Computed values

Compound  System  Functional  Remark  Effective coordination number in cation layer 7 (counted from the face with the higher vacuum level)  Effective coordination number in cation layer 8 (counted from the face with the higher vacuum level)
slab model of the monoclinic Hf0.5Zr0.5O2 (110) surface (P21/c, free-standing, 8 cation layers)  cations ordered in alternating Hf and Zr planes, 3 NH3 per surface, in-plane cell area 38 Å²  r2SCAN+rVV10  not checked against measurements; some molecules are loosely bound and turn easily; sensitive to the arrangement of H  6.8  6.3